First-principles data

Calculations on CsPtF6 (R-3m) (-3% uniaxial strain along [1-100]) with r2SCAN (remark: doubtful: the cells may differ in a second way, such as a distortion that only some of them made, so their differences needn't come from the stated change) yield a shortest distance from Cs to its first shell of neighbours of 2.972 Å and a longest distance from Cs to its first shell of neighbours of 3.247 Å.